* ZrSiO3 (R-3): AMSET without the carriers' screening of phonons (r2SCAN's bands fitted to HSE06's, with spin-orbit coupling) hole mobility at 600 K (AMSET) 11 cm2/V·s, AMSET power factor S²σ at optimal hole doping at 600 K 3.4 μW/(cm K²), S (AMSET, p = 10¹⁹ cm⁻³, T = 600 K) 342 μV K⁻¹, peak p-type ZT at 600 K with an assumed lattice thermal conductivity 0.17, AMSET hole mobility along the second-best axis at 600 K 5 cm2/V·s, intrinsic hole–polar-phonon scattering rate at 600 K 178.8 per ps
* rhombohedral Sn<sub>3</sub>Rh<sub>2</sub>S<sub>3</sub> (#148): AMSET without the carriers' screening of phonons (r2SCAN's bands fitted to HSE06's, with spin-orbit coupling) hole mobility at 600 K (AMSET) 130 cm2/V·s, AMSET power factor S²σ at optimal hole doping at 600 K 9.7 μW/(cm K²), S (AMSET, p = 10¹⁹ cm⁻³, T = 600 K) 221 μV K⁻¹, peak p-type ZT at 600 K with an assumed lattice thermal conductivity 0.42, AMSET hole mobility along the second-best axis at 600 K 126 cm2/V·s, intrinsic hole–polar-phonon scattering rate at 600 K 45.8 per ps
* Hf2N2S (Immm): AMSET without the carriers' screening of phonons (r2SCAN's bands fitted to HSE06's, with spin-orbit coupling) hole mobility at 600 K (AMSET) 19 cm2/V·s, AMSET power factor S²σ at optimal hole doping at 600 K 5.6 μW/(cm K²), S (AMSET, p = 10¹⁹ cm⁻³, T = 600 K) 330 μV K⁻¹, peak p-type ZT at 600 K with an assumed lattice thermal conductivity 0.27, AMSET hole mobility along the second-best axis at 600 K 27 cm2/V·s, intrinsic hole–polar-phonon scattering rate at 600 K 156.7 per ps
* wurtz-stannite MgCu<sub>2</sub>SiSe<sub>4</sub>: AMSET without the carriers' screening of phonons (r2SCAN's bands fitted to HSE06's, with spin-orbit coupling) hole mobility at 600 K (AMSET) 15 cm2/V·s, AMSET power factor S²σ at optimal hole doping at 600 K 8.8 μW/(cm K²), S (AMSET, p = 10¹⁹ cm⁻³, T = 600 K) 400 μV K⁻¹, peak p-type ZT at 600 K with an assumed lattice thermal conductivity 0.34, AMSET hole mobility along the second-best axis at 600 K 8 cm2/V·s, intrinsic hole–polar-phonon scattering rate at 600 K 113.2 per ps
* ZnInAsTe (R3m): AMSET without the carriers' screening of phonons (r2SCAN's bands fitted to HSE06's, with spin-orbit coupling) hole mobility at 600 K (AMSET) 62 cm2/V·s, AMSET power factor S²σ at optimal hole doping at 600 K 20.6 μW/(cm K²), S (AMSET, p = 10¹⁹ cm⁻³, T = 600 K) 354 μV K⁻¹, peak p-type ZT at 600 K with an assumed lattice thermal conductivity 0.74, AMSET hole mobility along the second-best axis at 600 K 62 cm2/V·s, intrinsic hole–polar-phonon scattering rate at 600 K 55.0 per ps
* Cu2BeGeS4 (I-42m): AMSET without the carriers' screening of phonons (r2SCAN's bands fitted to HSE06's, with spin-orbit coupling) hole mobility at 600 K (AMSET) 32 cm2/V·s, AMSET power factor S²σ at optimal hole doping at 600 K 17.8 μW/(cm K²), S (AMSET, p = 10¹⁹ cm⁻³, T = 600 K) 427 μV K⁻¹, peak p-type ZT at 600 K with an assumed lattice thermal conductivity 0.72, AMSET hole mobility along the second-best axis at 600 K 30 cm2/V·s, intrinsic hole–polar-phonon scattering rate at 600 K 66.8 per ps
* monoclinic AlCuSeS (#9), temperature: 600, carriers: holes, doping: 19: AMSET, without screening, in r2SCAN with spin-orbit coupling hole mobility at 600 K (AMSET) 11 cm2/V·s, S (AMSET, p = 10¹⁹ cm⁻³, T = 600 K) 440 μV K⁻¹, AMSET power factor S²σ at optimal hole doping at 600 K 8.3 μW/(cm K²)